Calculated properties

compound; space group; method; result; expt.
KLiThBr6; P-31c, No. 163; r2SCAN+rVV10; "quadrupole coupling size (Li) 0.010 MHz; highest NQR line (Li) 0.005 MHz; field gradient Vzz (Th) 1.45 ×10²¹ V/m²; field gradient's asymmetry (Th) 0.00; quadrupole coupling size (Th) 109 MHz; highest NQR line (Th) 32.7 MHz"; -
HfFe4Cu; F-43m, No. 216; r²SCAN; "log moment slope with log volume 0.87; hydrostatic bulk modulus 150 GPa"; -
CaIrGe; P4/nmm, No. 129; r²SCAN; "unscreened plasma energy of free electrons 3.52 eV; least unscreened plasma energy over polarisations 3.26 eV; lowest plasmon 14.44 eV; sunlight absorbed by an opaque piece 53 %; daylight through a 10 nm film 30 %; width of hyperbolic range 0.00 eV"; -
In2S3; Cc, No. 9; r2SCAN+rVV10; formation energy -0.7 eV per atom; In2S3 (SOL-A): formation enthalpy -85 kcal/mol (298 K)